According to rev-vdW-DF2//r²SCAN+rVV10, the reaction Pt(MeCp)Me3 → C9H15Pt* + H* (dissociative adsorption) on unpassivated Ru(0001) surface (slab model with a 1.01 nm² lateral cell) (remark: not checked against measurements) has a ΔE$_{ads}$ before reaction (negative if bound) of -1.39 eV, a reaction energy relative to the separated reactants of -1.95 eV and a reaction energy at the most stable site found, from separated reactants to product of -2.08 eV.
At the optB88-vdW//rev-vdW-DF2 level, the reaction cyclo[C(CH3)N(CH3)SiN(CH3)]* → SiN(C(CH3)(NCH3))(CH3)* on Ir(111) (remark: the same calculation in rev-vdW-DF2 missed its lab check) shows an activation energy (E$_{a}$) relative to the adsorbed reactant state of 0.58 eV.
According to B3LYP-D4/C-PCM with no outer waters, [NbO(C$_{3}$H$_{2}$O$_{4}$)(OH)(H$_{2}$O)$_{2}$](aq) (distorted octahedral, singlet, ligand bound by 2 carboxyl O; ligand, in any protonation state: malonate) has a shortest Nb–ligand bond distance among the carboxyl O donors of 2.008 angstrom, a largest distance from Nb to a coordinated carboxyl O atom of 2.073 angstrom, a Nb–O(oxo) bond distance of 1.721 angstrom, a Nb–O(hydroxide) bond distance of 1.930 angstrom, a min. Nb–water bond length of 2.193 angstrom and a longest Nb–O(H2O) bond of 2.369 angstrom.
According to scalar-relativistic r²SCAN, an isolated pair of neutral N and Co atoms (lowest electronic state found, relative to the separate atoms) (remark: not checked against measurements) has a V(r = 0.125 Å) of 9226.0 eV, a V(r = 0.15 Å) of 6690.7 eV, a V(r = 0.2 Å) of 3802.0 eV, a V(r = 0.25 Å) of 2340.2 eV, a V(r = 0.3 Å) of 1541.7 eV and a V(r = 0.35 Å) of 1070.5 eV.